At the ωB97M-V//PBE0-D3(BJ) level, the gas-phase reaction GaCl2(hmds) → GaCl2 + hmds (hmds: bis(trimethylsilyl)amido) (remark: not checked against measurements) shows a ΔH$_{diss}$(298 K) of the bond of 383.1 kJ mol⁻¹, a ΔG (298 K, 1 bar) of 321 kJ mol⁻¹, a ΔG (500 K, 1 bar) of 277 kJ mol⁻¹ and a ΔG (700 K, 1 bar) of 233 kJ mol⁻¹.

At the LAK on r²SCAN geometries level, a Ga atom (bonded to 4 O; 3.28 Å from the defect) at interstitial H (charge -1; as H on metal; nearest metals Zn at 1.7 Å, Zn at 1.9 Å, Ga at 2.4 Å, Ga at 3.2 Å and Zn at 3.3 Å) in amorphous gallium zinc oxide with an atomic Ga:Zn ratio of 1:1 (remark: such values missed their lab check; a learned potential made the glass; usually not the lowest form at this charge) shows a ⁷¹Ga C_Q of 17.6 MHz.